When *CH3C(CH3)CH3 → *CH3C(CH2)CH3 + *H over Ru(10-11) is calculated with RPBE//rev-vdW-DF2 (remark: not checked against measurements), the ΔE_rxn (species adsorbed separately) is -0.77 eV. We ran r²SCAN+rVV10 on the reaction MoO2Cl2 → MoOCl2* + O* at a full inhibitor layer of acetic acid (bound by AcOH → C2H3O* + O* + ½ H2; 3.9 per nm²) on clean Mo(110) surface (1.54 nm² surface unit cell) (remark: not checked against measurements) and found that its energy of the adsorbed products relative to the separated reactants is -2.68 eV.